Calculated properties

| compound | space group | case | method | remark | result | experimental value |
|---|---|---|---|---|---|---|
| M'-TaYO4 | P2/c, monoclinic | - | DFT (PBEsol) | - | average distance from Y to its 6 nearest neighbors 2.307 Å | - |
| hcp Mg | P63/mmc | neutral N interstitial, 36-atom cell, from the pure elements | DFT (PBE) | - | E_f -1.15 eV | - |
| MgI2 | - | ultrathin sheet | DFT (PBE) | - | IP 6.46 eV | - |
| CdZn2F2Br4 | I4/mmm, tetragonal | - | DFT-LDA | - | heat of formation -1.41 eV per atom | - |
| KSbO2 | C2/c | (001) surface, 11.5 Å film | LAK | doubtful: it includes the strain energy of another functional's geometry | surface formation energy 0.37 J/m² | - |
| PbAu4SiP4 | Amm2, orthorhombic | - | PET-OMat-S (machine-learned potential) | - | atomic volume 20.8 Å³ per atom | - |
| (100)-oriented SnMg2SiN4 surface | I-4, tetragonal | 4.7 Å thick | DFT (PBEsol) | - | surface formation energy 1.61 J/m² | - |
| HfRbKCl6 | F-43m, cubic | - | DFT (PBE) | - | largest normal-mode wavenumber at the simulation cell's Brillouin-zone center 321.2 1/cm; modulus of rigidity (Hill average) 5.44 GPa; Young's modulus (Voigt–Reuss–Hill average) 13.97 GPa; isotropic Poisson ratio (VRH) 0.285; longitudinal wave velocity of the polycrystalline aggregate 2.407 km/s; S-wave velocity of the polycrystalline material 1.321 km/s | - |
| (10-10)-oriented Ga2AlIn3P3As3 surface | P31m, trigonal | 18.5 Å thick | DFT (PBE) | - | mean nearest-neighbour (NN) spacing 2.474 Å; distance between the top and bottom atomic planes of the slab 17.41 Å; smallest interatomic separation 2.349 Å | - |
| V3As2Se3 | P-62m | Si substituting for As, 1 in 6 | DFT (PBEsol) | not the ground state | lattice parameter a 6.995 Å; c lattice constant 3.185 Å; mean distance between the dopant and its 6 nearest neighbours 2.680 Å; ΔV_atom/V_atom -0.879 % | - |
| zinc-blende GaP | F-43m | (110) surface, 11.7 Å film | HSE06@PBE | - | theoretical energy band gap 1.87 eV | bulk GaP (cubic, F-43m): band gap 2.26 eV (300 K) |
| (110)-oriented ordered Ge0.5Si0.5O2 surface | C222_1, orthorhombic | 15.0 Å thick | DFT-LDA | - | electron affinity χ 4.72 eV | - |
| (100)-oriented Rh4Ru3 surface | C2/m, monoclinic | 8.9 Å thick | DFT (PBE) | - | surface formation energy 2.61 J/m² | - |
| BaSrZrTiO6 | Pmmm | - | MACE-MPA-0+D3(BJ) (machine-learned potential) | - | modulus of rigidity (Hill average) 88.76 GPa; Young's modulus (Voigt–Reuss–Hill average) 225.6 GPa; largest normal-mode wavenumber at the simulation cell's Brillouin-zone center 766.0 1/cm | - |
| (001)-oriented YGe3 surface | Cmcm, orthorhombic | 7.8 Å thick | r2SCAN meta-GGA | - | work function φ 4.20 eV | - |
| B2NP | P3m1, trigonal | - | HSE06 hybrid DFT | - | theoretical energy band gap 1.02 eV | - |
| Li3PS4 | I-42m, tetragonal | - | r2SCAN meta-GGA | - | theoretical minimum vertical band gap 3.266 eV | - |
| TiO2-II | - | - | r2SCAN meta-GGA | - | heat of formation -3.32 eV per atom | TiO2 (rutile, P42/mnm): formation enthalpy -945 kJ/mol (298 K) |
| InN | - | (110)-oriented film, ~8 Å thick, outermost In replaced by Ga | DFT (PBEsol) | - | DOS near EF (about ±0.2 eV) 0.288 states/eV per atom | - |
| Sn2S2SeTe | P3m1, trigonal | neutral V_Te defect, 24 atoms per supercell, pure elements as reference | PBE+D3(BJ) | - | E_f 0.58 eV | - |
| (010)-oriented arsenopyrite FeAsS surface | - | 14.0 Å thick | r2SCAN meta-GGA | doubtful: it includes the strain energy of another functional's geometry | surface formation energy 1.30 J/m² | - |
| SnOsS | Pmn2_1, orthorhombic | - | DFT (PBEsol) | - | lattice parameter a 3.056 Å; unit-cell edge length b 5.607 Å; c lattice constant 6.263 Å; ρ 10.55 g/cc; mean nearest-neighbour (NN) spacing 2.416 Å; smallest interatomic separation 2.324 Å | - |
| (100)-oriented Mg3H2Cl4 surface | I4/mmm, tetragonal | 3.6 Å thick | DFT (PBEsol) | - | distance between the top and bottom atomic planes of the slab 3.258 Å; smallest interatomic separation 1.683 Å | - |
| WSSe | R3m, rhombohedral | ultrathin sheet, number of layers: 1 | DFT-LDA | - | hole conductivity effective mass (directional harmonic mean) 0.483 m_e | - |